MACE-MPA-0 (machine-learned potential) run on cubic VRhCo4 intermetallic in #216 finished: longitudinal speed of sound in a polycrystal = 6.287 km/s, transverse speed of sound in a polycrystal = 3.308 km/s, elastic Debye temperature = 482.1 K
PET-MAD-S 1.6 (machine-learned potential) run on cubic rubidium sodium magnesium fluoride (Rb2NaMgF6) in #225 finished: longitudinal speed of sound in a polycrystal = 4.237 km/s, transverse speed of sound in a polycrystal = 2.208 km/s, elastic Debye temperature = 297.6 K
GGA-PBEsol run on orthorhombic CaAg3Zn2 intermetallic in #65 finished: longitudinal speed of sound in a polycrystal = 4.107 km/s, transverse speed of sound in a polycrystal = 2.090 km/s, elastic Debye temperature = 263.1 K
MACE-MPA-0 (machine-learned potential) run on SrCaAgAs in F-43m finished: longitudinal speed of sound in a polycrystal = 3.203 km/s, transverse speed of sound in a polycrystal = 1.665 km/s, elastic Debye temperature = 185.5 K
GGA-PBEsol run on Y2InSc3O6 in C2/m finished: longitudinal speed of sound in a polycrystal = 6.424 km/s, transverse speed of sound in a polycrystal = 3.277 km/s, elastic Debye temperature = 434.0 K
MACE-MPA-0 (machine-learned potential) run on cubic Lu2Si2O7 in #227 finished: longitudinal speed of sound in a polycrystal = 6.967 km/s, transverse speed of sound in a polycrystal = 3.892 km/s, elastic Debye temperature = 601.0 K
PET-MAD-S 1.6 (machine-learned potential) run on triclinic In5GaN2P2As2 in #1 finished: longitudinal speed of sound in a polycrystal = 4.801 km/s, transverse speed of sound in a polycrystal = 2.599 km/s, elastic Debye temperature = 309.9 K
GGA-PBEsol run on triclinic KTlCu2Br3Cl in #1 finished: longitudinal speed of sound in a polycrystal = 1.925 km/s, transverse speed of sound in a polycrystal = 0.959 km/s, elastic Debye temperature = 104.7 K
GGA-PBEsol run on tetragonal cesium potassium palladium bromide (CsKPdBr4) in #119 finished: longitudinal speed of sound in a polycrystal = 2.176 km/s, transverse speed of sound in a polycrystal = 1.218 km/s, elastic Debye temperature = 120.4 K
DFT-LDA run on orthorhombic HgMg3TeSe3 in #38 finished: longitudinal speed of sound in a polycrystal = 3.728 km/s, transverse speed of sound in a polycrystal = 1.737 km/s, elastic Debye temperature = 193.3 K
r2SCAN meta-GGA run on Ru4Al3Ge in Im-3m finished: longitudinal speed of sound in a polycrystal = 6.700 km/s, transverse speed of sound in a polycrystal = 3.708 km/s, elastic Debye temperature = 519.7 K
GGA-PBEsol run on orthorhombic magnesium scandium boride (MgScB4) in #47, 1 + 1 superlattice finished: longitudinal speed of sound in a polycrystal = 11.10 km/s, transverse speed of sound in a polycrystal = 7.182 km/s, elastic Debye temperature = 1103 K
EAM (force field) run on cubic TiCuAl6 intermetallic in #225 finished: longitudinal speed of sound in a polycrystal = 6.005 km/s, transverse speed of sound in a polycrystal = 3.088 km/s, elastic Debye temperature = 406.2 K
HISS run on orthorhombic Ga2Al2P3Sb in #35 finished: longitudinal speed of sound in a polycrystal = 6.319 km/s, transverse speed of sound in a polycrystal = 3.670 km/s, elastic Debye temperature = 432.0 K
GGA-PBEsol run on trigonal ruthenium zirconium silicide (Ru3ZrSi2) in #164 finished: longitudinal speed of sound in a polycrystal = 6.515 km/s, transverse speed of sound in a polycrystal = 3.344 km/s, elastic Debye temperature = 465.1 K
GGA-PBEsol run on monoclinic K2Y2Se3S in #8 (remark: doubtful: it relaxed to a cell whose proportions differ from the given one's by over 8%) finished: longitudinal speed of sound in a polycrystal = 4.232 km/s, transverse speed of sound in a polycrystal = 2.420 km/s, elastic Debye temperature = 264.5 K
GGA-PBEsol run on TiTaAl4 in Amm2 finished: longitudinal speed of sound in a polycrystal = 6.413 km/s, transverse speed of sound in a polycrystal = 3.805 km/s, elastic Debye temperature = 501.5 K
r2SCAN meta-GGA run on monoclinic Ga2AlSbAs2 in #8 finished: longitudinal speed of sound in a polycrystal = 4.986 km/s, transverse speed of sound in a polycrystal = 2.916 km/s, elastic Debye temperature = 330.2 K
GGA-PBEsol run on Y2Cu3In in Cm finished: longitudinal speed of sound in a polycrystal = 4.156 km/s, transverse speed of sound in a polycrystal = 1.911 km/s, elastic Debye temperature = 240.7 K
GGA-PBEsol run on tetragonal molybdenum indium oxide (MoInO4) in #109 finished: longitudinal speed of sound in a polycrystal = 6.682 km/s, transverse speed of sound in a polycrystal = 3.180 km/s, elastic Debye temperature = 465.6 K
PET-OMat-S (machine-learned potential) run on monoclinic Ga3AlSb2As2 in #6 finished: longitudinal speed of sound in a polycrystal = 4.420 km/s, transverse speed of sound in a polycrystal = 2.583 km/s, elastic Debye temperature = 284.9 K
GGA-PBEsol run on tetragonal cobalt aluminum silicide (Co2AlSi) in #123 finished: longitudinal speed of sound in a polycrystal = 7.477 km/s, transverse speed of sound in a polycrystal = 4.157 km/s, elastic Debye temperature = 624.0 K
PET-OMAD-S (machine-learned potential) run on cubic potassium palladium hydride (K2PdH6) in #225 finished: longitudinal speed of sound in a polycrystal = 3.445 km/s, transverse speed of sound in a polycrystal = 1.951 km/s, elastic Debye temperature = 263.9 K
GGA-PBEsol run on orthorhombic Cs2KRbSeS in #24 finished: longitudinal speed of sound in a polycrystal = 2.641 km/s, transverse speed of sound in a polycrystal = 1.300 km/s, elastic Debye temperature = 125.4 K